Computed values

compound	system	method	remark	result
a-HfO2 (6.7 OH/nm²)	surface Hf atom (bonded to 6 O, and to O of the adsorbate; 3.3 Å below the adsorbate-free surface's top heavy atom) beside intact adsorbed EtOH, coverage 0.84 per nm²	r2SCAN ΔSCF on r2SCAN+rVV10 geometries	its lab check passed, but had no case like this; one small patch, and a learned potential made the glass; less sure for a transition metal in a compound	Hf 4f7/2 core-level shift with respect to the substrate line 0.28 eV; Hf 4f7/2 CLS in the initial-state approximation, relative to the substrate peak 0.18 eV; final-state contribution to the Hf 4f7/2 core-level shift relative to the substrate peak 0.10 eV
α-cristobalite SiO2(101) slab with single (Q3) silanols at a coverage of 4.9 nm⁻²	Hf atom (in Cl3GeH2HfO3; bonded to O and 3 Cl, and to O of the surface) of the adsorbed product of the step Ge-O-H* + HfCl4 → Ge-O-HfCl3* + HCl (earlier: GeCl4 binds at O-H and loses Cl as HCl, then H2O replaces the grafted group's Cl with OH, releasing HCl (three times)), coverage 0.61 per nm²	PBEsol ΔSCF on r2SCAN+rVV10 geometries	not checked against measurements; the product may have lower forms; less sure for a transition metal in a compound	XPS chemical shift of Hf 4f7/2 vs. Hf bonded to 4 Cl in HfCl4(g) -1.19 eV